1. CoZrF6 in #2: r2SCAN+U density 3.67 g/cm³, energy above competing phases 21 meV/atom
2. Li3Pd4Sn11 in #38: r²SCAN formation energy -0.32 eV/atom
3. Li2CuAlP2 in #115: r2SCAN+rVV10 magnetic moment 0.00 μB/atom
4. BaPt3Ga4 in #123, NM calculation: r²SCAN density 10.46 g/cm³, cohesive energy 4.57 eV/atom, states at Fermi level 0.43 per eV per atom
5. ThSb2 in #129: r2SCAN+rVV10 density 8.94 g/cm³, cohesive energy 4.91 eV/atom, states at Fermi level 0.335 per eV per atom
6. Fe4Ga in #166: r²SCAN volume 12.1 Å³/atom
7. Nb5GeB2 in I4/mcm: r²SCAN density 8.04 g/cm³, cohesive energy 6.73 eV/atom, states at Fermi level 0.37 per eV per atom
8. CsIF in I4/mmm: HSE06 calculated least direct gap 2.94 eV